compound & system & functional & remark & ¹⁷O quadrupolar coupling constant C_Q [MHz] \\
\hline
low-density non-crystalline InGaZnO$_4$ (mass density 5.53 g/cm³) & O atom (bonded to 1 Ga and 2 Zn; to 1 In, 1 Ga and 2 Zn without the defect; 2.74 Å from the defect) at an O vacancy (charge 0; the missing O was bonded to 1 Ga and 2 Zn; nearest metals Ga at 1.4 Å, Zn at 1.8 Å, Ga at 2.9 Å, Zn at 3.1 Å and Ga at 3.8 Å) & LAK on r2SCAN geometries & such values missed their lab check; a learned potential made the glass & 4.84 \\